Calculated properties

compound  case  method  remark  adsorption energy before reaction (negative if bound) [eV]
Ge(111) with every top Ge atom bearing a single H  etch step (*Ge)SiHCl2 + H(g) → *Ge• + SiH2Cl2(g) (H• breaking the last Si-Ge back bond, from the Si side), 1.25 nm² cell  HSE06-D3(BJ)//r2SCAN+rVV10 with a CCSD(T) cluster correction  not checked against measurements  0.00